Calculated properties

Formula	Symmetry	Case	Method	Remark	Result
a-Ga-Zn-O (cation ratio Ga:Zn = 1:2)	-	Zn atom (bonded to 4 O; 3.50 Å from the defect) at interstitial H (charge -1; as a hydroxyl; nearest metals Zn at 2.5 Å, Ga at 2.5 Å, Zn at 2.6 Å, Ga at 2.7 Å and Zn at 2.8 Å)	DFT (r2SCAN)	such values missed their lab check; a learned potential made the glass; it may ionize in a larger cell; metals trap two of the electrons, and in HSE06 such forms are almost never as stable as charge +1	⁶⁷Zn C_Q 18.1 MHz; electric field gradient asymmetry parameter 0.45
fluorinated α-Al2O3(0001), with 10.2 F per nm²	-	ligand transfer F* + SiCl3(CH3) → Cl* + SiFCl2(CH3), which hands Cl to a top Al atom (originally bonded to 2 O and 2 F), 1.37 nm² cell	r2SCAN+rVV10	the starting site has a lower form	zero-point energy correction to the activation barrier, relative to the adsorbed state -0.01 eV; ΔZPE‡ (separated reactants → TS) 0.01 eV; change in zero-point energy on adsorption, before reaction 0.02 eV; ΔZPE of reaction (separated reactants → separated products) 0.00 eV
zinc-blende GaAs	F-43m	Si on As's site next to Sn on Ga's site, charge 0, C3v symmetry, atom: the defect's Si, with 3 Ga and 1 Sn as neighbours	DFT (r2SCAN)	-	highest single-atom vibrational wavenumber with all other atoms frozen 360 cm⁻¹; Einstein-oscillator wavenumber ν̃_E for one atom vibrating along its second-stiffest axis in an otherwise rigid lattice 360 cm⁻¹; single-atom vibrational frequency in the softest direction with all other atoms frozen 340 cm⁻¹
(2×1)-reconstructed silicon (100) surface with one bromine atom bonded to each dimer atom	-	one impact of a neutral 25 eV Br atom, incident along the normal, on a line that passes 0.93 Å from Br 2.1 Å above the top and 0.70 Å from Si at the top, slab at 0 K, depths below the host's highest atom, negative above it	r2SCAN molecular dynamics	one trajectory, not a mean	slab kinetic energy at 45.9 fs 12.06 eV; slab kinetic energy at 58.8 fs 14.05 eV; slab kinetic energy at 124.1 fs 12.01 eV; slab kinetic energy at 268.8 fs 7.76 eV; slab kinetic energy at 367.8 fs 7.32 eV; slab kinetic energy at 535.8 fs 7.89 eV
H_i defect in amorphous In-Hf-Zn oxide, cation ratio In:Hf:Zn = 3:1:2	-	-	HSE06 (relaxed in HSE06)	a learned potential made the glass; not checked against measurements	std. dev. over sites of the lowest single-hop barrier for the proton to move to another O, charge +1 0.24 eV
reaction Ni(dmap)* → Ni(CH3N(CH3)CH2C(CH3)O)* + H* on Al-terminated Ni2Al3(10-11)	-	dmap: 1-dimethylamino-2-propoxide	optB88-vdW//rev-vdW-DF2	this method puts whole depositions too far uphill	energy change of the surface reaction, each species adsorbed on its own 0.37 eV
reaction Mo((CH3)3CN)2(N(CH3)2)2* → Mo((CH3)3CN)2(CH3NCH2)(N(CH3)2)* + H* on Mo(110) precovered with 14.3 Si per nm²	-	1.75 nm² cell	RPBE//rev-vdW-DF2	-	transition-state level on the energy profile, with the gas-phase reactant as zero 2.59 eV
PtAl2	Fm-3m, no. 225	-	PBEsol + non-self-consistent spin-orbit coupling on rescaled r2SCAN geometries	not checked against measurements	bulk ballistic conductance per unit area along [110] at 300 K 0.857 ×10¹⁵ S/m²
C54-TiSi2(131), Si/Ti termination, with F in a subsurface interstitial site	-	axes a < b < c, 1.4 F atoms/nm², most stable site up to 2.15 Å deep	rev-vdW-DF2	a host atom moved far off its site; metastable, as a structure with a displaced host atom lies lower	maximum host-atom displacement 1.48 Å; host-lattice strain energy 1.40 eV
TiC	Fm-3m, no. 225	vacancy-mediated migration of sodium, on Ti's site, paired with a vacancy of Ti, rich limits set by the pure elements or spontaneous vacancies, ignoring other compounds	optB86b-vdW on r2SCAN geometries	the same calculation in r2SCAN missed its lab check; a lower path may be missing; diffusion in real samples may be far faster	activation energy for diffusion including vacancy formation in the titanium-rich limit 7.67 eV; activation energy for diffusion including vacancy formation in the carbon-rich limit 6.81 eV
a-In-Ga-O (cation ratio In:Ga = 1:1)	-	mean spectrum of 8 random O atoms, defect-free, quenched sample 5, 1 eV broadening, energy scale calibrated to ZnO's measured peak	r2SCAN with half a core hole	such values missed their lab check; a learned potential made the glass	O K-edge onset energy (σ = 0.25 Mb) 531.78 eV; O K-edge XAS centroid (528–548 eV) 538.78 eV; photon energy of the 1st of 2 absorption maxima at the oxygen K edge 535.7 eV; O K-edge XAS peak position (peak 2 of 2) 538.4 eV
oxygen vacancy near the interface of silicon (001) with Al2O3	-	6.7 Å into the amorphous Al2O3 from interface 2, the lower (001) face of Si against Al2O3, at a site bonded to 3 Al	HISS	one site in one model; a lower structure may be missing; the same calculation in HSE06 missed its lab check	E_t − E_v (+2/+1), Si 1.00 eV